Computed values

Calculations on ZrTi3O8 (P-4m2) (-1.2% biaxial strain in the (110) plane) with DFT-PBE yield a conduction-band effective mass of 0.68 m₀.